Calculated properties

At the DFT (r2SCAN) level, the (310) surface of CoGa4 in Im-3m (ending in half a plane of CoGa2 over 2 Ga) shows an outer atoms move out from slab middle (Co) of -2.53 Å and an outer atoms move out from slab middle (Ga) of -0.82 Å.
At the r2SCAN+rVV10 level, the (001) surface of MoO8N2 in P21/c (O termination above N) shows an outer atoms move out from slab middle (O) of -0.12 Å.
According to DFT (r2SCAN), the (10-2) surface of Zr3HfO8 in P-1 (4 O termination above 2 O) has an outer atoms move out from slab middle (O) of -0.09 Å.
At the r2SCAN+U level, the (0001) surface of MnSn(BO3)2 in R-3 (ending in half a plane of Mn over BO3) shows an outer atoms move out from slab middle (Mn) of -0.61 Å.
According to DFT (r2SCAN), the (100) surface of SrLaRh4 in F-43m (ending in half a plane of Sr over 2 Rh) has an outer atoms move out from slab middle (Sr) of 0.05 Å.
According to DFT (r2SCAN), the (001) surface of Ti2CuLa5O7S5 in Pnma (S termination above half a plane of La, LaS and O) has an outer atoms move out from slab middle (S) of -0.20 Å.
At the r2SCAN+rVV10 level, the (110) surface of C6H12Cl2GeSe2 in Cmc21 (Cl termination above Cl, Ge, H, CH2, 2 H, H, C, CSe and H) shows an outer atoms move out from slab middle (Cl) of -0.08 Å.
At the DFT (r2SCAN) level, the (111) surface of Sn2Sr3O7 in Cmcm (half a plane of Sr termination above O) shows an outer atoms move out from slab middle (Sr) of -0.30 Å.
According to DFT (r2SCAN), the (100) surface of LiBeAs in P4/nmm (ending in half a plane of LiBeAs over LiBeAs) has an outer atoms move out from slab middle (Li) of -0.25 Å, an outer atoms move out from slab middle (As) of 0.03 Å and an outer atoms move out from slab middle (Be) of -0.28 Å.
According to DFT (r2SCAN), the (201) surface of V4C3 in Cmmm (V4C3 termination above V4C3) has an outer atoms move out from slab middle (C) of 0.11 Å.
According to DFT (r2SCAN), the (21-34) surface of AlLu3O6 in R-3 (LuO termination above LuO2) has an outer atoms move out from slab middle (O) of -0.07 Å and an outer atoms move out from slab middle (Lu) of -0.28 Å.
According to DFT (r2SCAN), the (10-10) surface of Ga2Co2Ge in P-3m1 (half a plane of Ge termination above CoGa) has an outer atoms move out from slab middle (Ge) of -0.09 Å.
At the DFT (r2SCAN) level, the (10-11) surface of Sr3BO3As in P63/mmc (half a plane of As termination above Sr) shows an outer atoms move out from slab middle (As) of -0.20 Å.
According to DFT (r2SCAN), the (10-10) surface of CuPd3Mg2 in P-3m1 (half a plane of PdCu termination above MgPd) has an outer atoms move out from slab middle (Pd) of -0.24 Å and an outer atoms move out from slab middle (Cu) of -0.16 Å.
According to r2SCAN+rVV10, the (0001) surface of Bi3TeS2 in P-3m1 (ending in S over Bi) has an outer atoms move out from slab middle (S) of 0.00 Å.
At the DFT (r2SCAN) level, the (10-10) surface of PrAuIn in P-62m (ending in Pr over Au) shows an outer atoms move out from slab middle (Pr) of -0.21 Å.
At the DFT (r2SCAN) level, the (100) surface of ZnBaP2O7 in P-1 (O termination above O and BaZnO) shows an outer atoms move out from slab middle (O) of -0.16 Å.
According to r2SCAN+rVV10, the (110) surface of rocksalt YSb (half a plane of YSb termination above YSb) has an outer atoms move out from slab middle (Y) of -0.28 Å and an outer atoms move out from slab middle (Sb) of 0.07 Å.
According to DFT (r2SCAN), the (21-34) surface of Ba3WO6 in R-3 (ending in Ba over Ba2O6) has an outer atoms move out from slab middle (Ba) of -0.09 Å.
At the r2SCAN+rVV10 level, the (010) surface of CsTmCdTe3 in Cmcm (ending in half a plane of Cs over 2 Te) shows an outer atoms move out from slab middle (Cs) of -0.34 Å.
At the r2SCAN+rVV10 level, the (101) surface of C6H15NO8 in P21 (H termination above 2 H (out of C2H3O5), CH, CH (out of CH2), N, H (out of 3 H), HO, H, O, 2 H (out of 3 H), 2 H, H (out of CH2), O, C2HO5 (out of C2H3O5) and C4H2) shows an outer atoms move out from slab middle (H) of -0.16 Å.
According to DFT (r2SCAN), the (100) surface of MnSrSbF in P4/nmm (MnSrSbF termination above MnSrSbF) has an outer atoms move out from slab middle (Sr) of -0.27 Å, an outer atoms move out from slab middle (Mn) of -0.19 Å, an outer atoms move out from slab middle (Sb) of 0.14 Å and an outer atoms move out from slab middle (F) of -0.21 Å.
At the DFT (r2SCAN) level, the (0001) surface of GdAl3 in R-3m (ending in Gd over 3 Al) shows an outer atoms move out from slab middle (Gd) of 0.03 Å.
According to r2SCAN+rVV10, the (110) surface of NdBi in Fm-3m (ending in half a plane of NdBi over NdBi) has an outer atoms move out from slab middle (Nd) of -0.26 Å and an outer atoms move out from slab middle (Bi) of 0.03 Å.